When CsRbK₂Pt₂Te₄ [C2] is calculated with HSE06, the mean separation ⟨d⟩ between rubidium and its 17 closest neighbors is 4.135 angstrom and the mean separation ⟨d⟩ between cesium and its 17 closest neighbors is 4.143 angstrom.